compound  symmetry  method  result
CsAuTe  No. 51  r2SCAN+rVV10  electron mass (along a) 0.18 m_e; electron mass (along b) 0.62 m_e; electron mass (along c) 0.80 m_e
Tl2BaPuBr8  No. 10  r2SCAN+rVV10  electron mass (along b) 49 m_e
K2CaCr2O8·2H2O  No. 2  r2SCAN  electron mass (at 5° from [110]) 4.8 m_e; electron mass (at 12° from [1−10]) 7.9 m_e; electron mass (at 7° from the normal to the ab plane) 11 m_e
Sm3CoGaS7  No. 173  r2SCAN  electron mass (along c) 3.3 m_e
CaPuTiO6  No. 163  r2SCAN  electron mass (in the ab plane) 13 m_e; electron mass (along c) 37 m_e
C26H36Cd2N2Se6  No. 2  r2SCAN+rVV10  electron mass (at 15° from a) 1.6 m_e; electron mass (at 11° from b) 5.9 m_e; electron mass (at 11° from the normal to the ab plane) 12 m_e
Na2HgSe2  I4/mmm  r2SCAN+rVV10  electron mass (in the ab plane) 0.53 m_e; electron mass (along c) 0.17 m_e
RbCu2MnCl8  No. 2  r2SCAN+U+rVV10  electron mass (at 16° from [1−10]) 2.1 m_e; electron mass (at 13° from [11−1]) 5.7 m_e; electron mass (at 13° from [111]) 26 m_e
C10H13NOS  No. 2  r2SCAN+rVV10  electron mass (at 27° from the normal to the bc plane) 1.7 m_e; electron mass (at 13° from [1−11]) 4.4 m_e; electron mass (at 23° from [111]) 13 m_e
Ba2Ru3O10  No. 12  r2SCAN  electron mass (along b) 2.0 m_e; electron mass (at 12° from c) 6.8 m_e; electron mass (at 12° from the normal to the bc plane) 18 m_e
Rb2AcPuS4  No. 10  r2SCAN+rVV10  electron mass (along b) 2.8 m_e; electron mass (at 9° from the normal to the bc plane) 24 m_e
α-Mn3O4  -  r2SCAN+U  electron mass (in the ab plane) 1.0 m_e; electron mass (along c) 6.5 m_e
CsTlCuCl6  No. 5  r2SCAN+rVV10  electron mass (at 2° from [101]) 6.8 m_e; electron mass (along b) 8.7 m_e; electron mass (at 5° from [10−1]) 33 m_e
Ba2PuHfN4  No. 99  r2SCAN  electron mass (in the ab plane) 1.6 m_e; electron mass (along c) 4.0 m_e
ordered Hg0.25Cd0.75S  No. 31  r2SCAN+rVV10  electron mass (along c) 0.13 m_e; electron mass (along a) 0.14 m_e; electron mass (along b) 0.14 m_e
AcOAt  P4/nmm  r2SCAN+rVV10  electron mass (in the ab plane) 0.24 m_e; electron mass (along c) 0.54 m_e